Computed values

According to rev-vdW-DF2, SiI2OC(CH3)(CHC(CH3)(O)) adsorbed on Ni/Si-terminated NiSi(111) (remark: this method missed its lab check; some starts fell apart, so it may be short-lived) has an E_f vs. CH4(g), H2O(g), SiH4(g), HI(g) and H2(g) of 0.55 eV.

According to ωB97M(2)//PBE0-D3(BJ), the gas-phase reaction In(guan) → In + guan (guan: N,N'-diisopropyl-2-dimethylamidoguanidinato) (remark: not checked against measurements; spin-orbit coupling is treated only roughly) has a bond strength as the dissociation enthalpy at T = 298 K of 324.9 kJ mol⁻¹.

At the r²SCAN-D4//ωB97X-D3(BJ) level, the gas-phase dissociative electron attachment e⁻ + CH2FCF3 → CH2FCF2 + F⁻ (parent molecule: 1,1,1,2-tetrafluoroethane) (remark: not checked against measurements) shows a thermodynamic energy threshold E_thr at 0 K of 1.92 eV.

According to r²SCAN+rVV10, B2H6 adsorption on fluorinated monoclinic HfO2(001), bridging F coverage 7.6 nm⁻² (molecular adsorption, coverage 0.95 nm⁻²) (remark: not checked against measurements; one of several forms of this termination; the surface is metastable, as it has a lower form; at best metastable, as a reacted form is lower in r2SCAN+rVV10) has an adsorption energy (negative if bound) of -0.55 eV.

At the ωB97X-D3(BJ) level, the gas-phase reaction HfCl4 + SiH(OSiH3)3 → Hf(Si(OSiH3)3)Cl3 + HCl (second reactant: a molecular model of a hydride; surface modeled: silica) shows a distance between the newly bonded H and Cl atoms in the second product of 1.28 Å and a Mayer bond order of the new H-Cl bond in the second product of 0.99.

According to PW6B95-D3(BJ)//ωB97X-D3(BJ), the exit-channel complex of the gas-phase BCl3 + Al(C2H5)3 → BCl2CH2CH3 + Al(C2H5)2Cl ligand exchange (total electron spin 0) (remark: not checked against measurements) has a H − H(separated reactants) at 298 K of -175.9 kJ mol⁻¹.

According to DFT (r2SCAN), an O atom (bonded to 4 Zn; 2.82 Å from the defect) at interstitial H (charge -1; as H on metal; nearest metals Zn at 1.6 Å, Zn at 1.9 Å, Zn at 2.6 Å, Zn at 2.8 Å and Zn at 2.9 Å) in a-InGaZnO (In:Ga:Zn = 1:1:4) (remark: not checked against measurements; a learned potential made the glass; usually not the lowest form at this charge; includes a lasting rearrangement of the glass; without the cell's charged background, about 0.2 eV higher per unit of positive charge; with the core hole its sign may differ) has an O 1s XPS binding energy shift (initial-state approximation) referenced to the mean of all O sites in the defect-free film of 0.09 eV and an initial-state O 1s core-level shift (CLS) from the same atom's binding energy in the pristine structure of -0.18 eV.

At the ωB97M-V//ωB97X-D3(BJ) level, gaseous AlH2(NH3) (name: amminedihydridoaluminium) (remark: not checked against measurements) shows an IE_v of 6.26 eV, an adiabatic ionization energy of 5.37 eV, an adiabatic electron affinity (AEA) with the anion as a loose complex of fragments of 0.43 eV and an anion VDE (anion is a weakly bound complex of fragments) of 1.58 eV.